DFT results

SnPtS₄ (tin platinum sulfide) (P2/m); r2SCAN+D3(BJ); harmonic mean of the directional hole effective masses: 0.863 m₀; SnS₂–PtS₂ mixing energy (P-3m1 endmembers as reference): -15.05 meV/atom
SrCa₂WN₄ (strontium calcium tungsten nitride) (Pmn2₁), K incorporated on the Sr sublattice, 1 in 4; DFT (r2SCAN); energy of substitution: 3.45 eV
intermetallic Nb₅Cr₄Fe(110) surface (P4/mmm), 4.3 Å film; DFT (PBEsol); density of states within about 0.2 eV of the Fermi energy: 1.328 states/eV per atom; spin polarization near the Fermi level: -9.22 %; largest local spin magnetic moment μ_spin: 1.351 Bohr magnetons
TiRe₂S₃Se₃ (Cm); PET-OMAD-S (machine-learned potential) (remark: doubtful: it includes the strain energy of another functional's geometry); heat of formation: -0.69 eV/atom
intermetallic Co₂PdNi(100) surface (I-4m2), 3.6 Å film; BLYP; electron work function: 4.28 eV
Sc₃CuZn₃Si₂ (scandium copper zinc silicide) (P31m), In incorporated on the Si sublattice, 1 in 6; r2SCAN+rVV10+SOC (remark: doubtful: it includes the strain energy of another functional's geometry); energy of substitution: 1.25 eV
intermetallic Ir₅Pd (P4/mmm); BEEF-vdW; density of states within about 0.4 eV of the Fermi energy: 1.114 states/eV per atom
intermetallic Co₂Cu₂Ni₃ (P-1); DFT (r2SCAN); atomic volume: 10.9 Å^3/atom
CaCo2SiP (I4mm), Rh substituting for Co, 1 in 10; r2SCAN+rVV10; density of states within about 0.4 eV of the Fermi energy: 0.541 states/eV per atom
Ca₂Mn₃FeC₄ (calcium manganese iron carbide) (C2); DFT (r2SCAN) (remark: doubtful: it includes the strain energy of another functional's geometry); heat of formation: -0.10 eV/atom
In₃GaP₂Sb₂ (R3m), Ge incorporated on the Ga sublattice, 1 in 4; MVS; density of states within about 0.4 eV of the Fermi energy: 0.134 states/eV per atom
RbAuC₂ (rubidium gold carbide) (P4/mmm), (110) face, 15.8 Å film; optB88-vdW; calculated bandgap energy: 2.02 eV
In₂Ga₅PAs₆ (R3m), neutral O at an interstitial site, 42-atom cell; DFT (r2SCAN); maximum change in position of a host atom: 0.462 angstrom
SnGe₃ (tin germanide) (Pmm2); DFT (PBEsol); heat of formation: 0.05 eV/atom
PtS (platinum sulfide) (P4₂/mmc), Re incorporated on the Pt sublattice, 1 in 16; hybrid DFT (HSE06) (remark: doubtful: the cell's symmetry or starting geometry may have kept it from a lower structure); calculated widest gap in the density of states around E_F: 0.429 eV; calculated ε(lowest unoccupied) − ε(highest occupied): 0.290 eV; total magnetization of the cell: 3 Bohr magnetons; largest local spin magnetic moment μ_spin: 1.934 Bohr magnetons; vs experiment: undoped PtS (P42/mmc): optical gap 0.8 eV (298 K)
Hf2NbSnS8 (P2/m); r2SCAN+D3(BJ)-ATM+SOC; density of states within about 0.4 eV of the Fermi energy: 0.262 states/eV per atom
intermetallic Co₃Pt₄Cu(110) surface (P4/mmm), 7.6 Å film; r2SCAN+rVV10 (remark: doubtful: it includes the strain energy of another functional's geometry); surface formation energy: 2.50 J/m²
intermetallic Fe₂Pt₃Ni(110) surface (P4/mmm), 7.6 Å film; HISS; calculated bandgap energy: 0.00 eV
YFeF6 (Fm-3m), (001) surface, 12.3 Å film; TASK; magnetization M: 0.62 μ_B/atom
RbCuO (rubidium copper oxide) (I4/mmm), Sr incorporated on the Rb sublattice, 1 in 12; hybrid DFT (HSE06); calculated widest gap in the density of states around E_F: 2.544 eV; calculated ε(lowest unoccupied) − ε(highest occupied): 0.000 eV
RhPtGa4 (P4/mmm); DFT-LDA; density of states within about 0.4 eV of the Fermi energy: 0.451 states/eV per atom
Cr₂CoB₂ (chromium cobalt boride) (P4/mbm); r2SCAN+rVV10; density of states within about 0.2 eV of the Fermi energy: 0.507 states/eV per atom; spin polarization near the Fermi level: 44.23 %; largest local spin magnetic moment μ_spin: 1.733 Bohr magnetons
Nb3O2N (P4/mmm); RPA@r2SCAN; NbO–NbN mixing energy (Pm-3m endmembers as reference): -104.6 meV/atom
Ti5Rh4Pt (P4/mmm); PET-OMat-S (machine-learned potential); bulk modulus B: 184 GPa